Calculated properties

Crystal	Space group	Case	Method	Remark	Vertical emission energy if radiative (electron capture at charge +1) [eV]	Vertical photoionization energy (electron release from charge 0) [eV]
monoclinic HfO2	P21/c	N on O's site next to Ta on Hf's site, on the O site with 4 Hf neighbours at a mean 2.20 Å, net spin 1 μB at charge +1 and 0 μB at charge 0, in a metastable form at charge +1	DFT-HSE06	one charge is never the lowest (negative U); such energies were too low in their lab check	3.21	5.65